Computed values

Compound & Space group & System & Functional & Remark & Result \\
\hline
BaMnP$_{2}$Se$_{8}$ & P$\bar{3}$ & - & SevenNet-l3i5 (machine-learned potential) & - & volume 26.7 Å³ per atom \\
Ta$_{4}$IrRhNi$_{16}$ & P$\bar{1}$ & - & HSE06 & doubtful: the average over energy may be far from the value at the Fermi level itself, and can even change the other way & density of states within about 0.4 eV of the Fermi level 0.577 states/eV per atom \\
Mn2Fe3Ga3 & Pmmm & neutral Fe vacancy (site 2 of 3), 32-atom cell, from the pure elements & PBEsol & - & formation energy 1.59 eV \\
Zn$_{8}$S$_{5}$Te$_{3}$ & Cm & neutral $\mathrm{V_{Te}}$ defect (site 2 of 3), 32-atom cell, from the pure elements & MS-B86bl & doubtful: it includes the strain energy of another functional's geometry & formation energy 2.47 eV \\
ZrSn$_{3}$S$_{5}$BrTe$_{2}$ & P1 & middle pair & PBEsol & - & density of states within about 0.4 eV of the Fermi level 0.278 states/eV per atom \\
Cd$_{2}$SeTe (110) & Pmn2$_{1}$ & 8.0 Å film & LDA & - & electron affinity 4.69 eV \\
Sr$_{2}$ZrO$_{4}$ (010) & Pbam & 10.2 Å film & HSE06 & - & mean distance to the nearest neighbour 2.176 Å; distance between the film's outermost nuclei 8.708 Å; shortest distance between two atoms 2.031 Å \\
Ca$_{2}$PtPd$_{3}$Si$_{4}$ & P$\bar{4}$m2 & neutral $\mathrm{Ca_{Pd}}$ defect (4-fold site), 40-atom cell & HSE06 & - & density of states within about 0.4 eV of the Fermi level 0.336 states/eV per atom \\
MnGe$_{4}$Se$_{5}$ & - & (100) surface slab, about 9 Å thick & PBEsol & - & ionization energy 4.13 eV \\
HfTi$_{9}$Ge$_{6}$ & P312 & $\mathrm{As_{Ge}}$ defect, 1 in 12 & HSE06 & - & density of states within about 0.4 eV of the Fermi level 0.454 states/eV per atom \\
MgCd2STe2 & Cm & (010) surface, 4.4 Å film & HISS+SOC & - & calculated smallest direct gap 3.481 eV \\
δ-WN & P-6m2 & Cr substituting for W, 1 in 18 & r2SCAN & - & lattice constant a 2.853 Å; lattice constant c 2.877 Å; change in volume per atom -0.426 % \\
Ge3Si & C2 & neutral Ge vacancy (site 3 of 5), 24-atom cell, Ge-rich & HSE06 & doubtful: it includes the strain energy of another functional's geometry & formation energy 2.50 eV \\
Zr$_{2}$IrP (001) & P2$_{1}$/m & 21.2 Å film & BEEF-vdW & - & density of states within about 0.2 eV of the Fermi level 0.777 states/eV per atom \\
SrAg$_{2}$Te$_{2}$ (11$\bar{2}$0) & P$\bar{3}$m1 & 11.6 Å film & PBEsol & - & surface energy 0.40 J/m² \\
BaSr$_{4}$Zn & P4/mmm & - & BEEF-vdW & - & density of states within about 0.4 eV of the Fermi level 1.241 states/eV per atom \\
LaPd$_{4}$Ag$_{2}$ & I4/mmm & neutral $\mathrm{V_{Ag}}$ defect, 28-atom cell & PBEsol & - & density of states within about 0.4 eV of the Fermi level 0.435 states/eV per atom \\
CaCu$_{2}$Zn$_{3}$ & P6/mmm & neutral $\mathrm{V_{Zn}}$ defect, 36-atom cell & TASK & - & density of states within about 0.4 eV of the Fermi level 0.406 states/eV per atom \\
monoclinic AlNbO$_{4}$ & - & - & DD-RSH-CAM & - & calculated widest gap near the Fermi level 6.681 eV; calculated gap between filled and empty levels 6.681 eV \\
Ta$_{3}$Cr & P4/mmm & - & MACE-MPA-0 (machine-learned potential) & - & elastic constant C44 59.06 GPa; Poisson's ratio (Hill average) 0.368; longitudinal speed of sound in a polycrystal 4.620 km/s; transverse speed of sound in a polycrystal 2.113 km/s; elastic Debye temperature 278.2 K \\
(10-10) Li3PrSb2 surface & P-3m1, #164 & 7.9 Å film & PBEsol & - & surface energy 0.99 J/m² \\
AgCu$_{7}$ & P2/m & $\mathrm{Cd_{Cu}}$ defect (site 5 of 5), 1 in 28 & HSE06 & doubtful: it includes the strain energy of another functional's geometry & substitution energy 0.04 eV \\
TaW$_{2}$Mo (010) & Immm & 8.9 Å film & LDA & - & work function 4.88 eV \\
AgAlSe$_{2}$O$_{8}$ & C2/m & - & HSE06 & - & mean distance from Se to its 4 nearest neighbours 1.638 Å \\
In$_{3}$Ga$_{3}$S$_{8}$ & Imm2 & neutral $\mathrm{V_{S}}$ defect (site 2 of 4), 28-atom cell, from the pure elements & r2SCAN & - & formation energy 1.47 eV \\
InYAl$_{2}$N$_{4}$ & P3m1 & $\mathrm{Ti_{Al}}$ defect (site 1 of 2), under +3% of biaxial strain in the (0001) plane (on the ordered crystal's own axes), 1 in 8 & RS-DDH & doubtful & net spin moment of the cell 0.500 μB; largest spin moment on one atom 0.350 μB \\
MnNiF6 & R-3 & (11-20) surface, 7.4 Å film & r2SCAN+rVV10 & doubtful: it includes the strain energy of another functional's geometry & surface energy 1.30 J/m² \\
Hf$_{2}$Sb & I4/mmm & $\mathrm{Si_{Sb}}$ defect, 1 in 16 & r2SCAN & - & substitution energy 0.29 eV \\
TaPd2Cu & P4/mmm & - & MACE-MPA-0 (machine-learned potential) & - & volume 15.2 Å³ per atom \\
TiNb4Mo5 & P4/mmm & - & rVV10 & - & calculated band gap 0.00 eV \\
Ti$_{5}$Ru$_{4}$Pd & P4/mmm & - & PBEsol & without LO-TO splitting & highest zone-center phonon 355 cm⁻¹ \\
CoTeBr & C2/m & 2D form, 5 layers & r2SCAN & - & calculated smallest direct gap 0.937 eV \\